Task: estimate the HSE06+D3 result for monoclinic HfSe₂I₂ (C2/m).
Answer: volume 32.9 Å³/atom

Task: estimate the DFT (PBEsol) result for trigonal ordered Ge₀.₇₅Sn₀.₂₅ (P3m1).
Answer: volume 25.6 Å³/atom

Task: estimate the DFT (PBEsol) result for CsLiSO4 (F-43m).
Answer: lowest optical phonon at the zone centre (negative if imaginary) 37.92 cm⁻¹

Task: estimate the WC result for cubic NaCs₂AsBr₆ (Fm3̄m).
Answer: energy of formation -1.61 eV/atom